Computed values

According to PBEsol0, ordered AlP₀.₂₅As₀.₇₅ [Amm2] (with the lattice vectors of Ga₄PAs₃) has a theoretical band gap Eg of 2.74 eV. According to HSE06@PBE, Sb₂Te₃ [Pnma] (uniaxially strained by +1.2% along [001]) (remark: doubtful: the k-points may have missed a band edge, or a crossing of bands) has a theoretical band gap Eg of 0.72 eV. When unstrained Sb2Te3 (tetradymite, R-3m) is measured, the band gap is 0.3 eV (298 K). At the PW91+SOC level, a sheet of MoReS4 (+0.8% biaxial strain in its plane) shows a theoretical band gap Eg of 0.00 eV. According to r2SCAN+rVV10, ordered Sc₀.₅In₀.₅N [C2/m] has a theoretical band gap Eg of 1.58 eV. At the B3LYP level, AgCu₃O₂ [R3̄m] shows a theoretical band gap Eg of 2.23 eV. According to revTPSS, Co₂Ni₂As₃P [Pmm2] has a theoretical band gap Eg of 0.00 eV. According to HSE06@PBE, MgZnAsF [P3m1] (at 4 GPa) has a theoretical band gap Eg of 1.43 eV. According to HSE06@PBE, MgSiO3 [C2/m] has a theoretical band gap Eg of 6.33 eV. Experimentally, MgSiO3 (enstatite, Pbca) has a band gap of 8.8 eV (300 K, normal-incidence specular reflectance).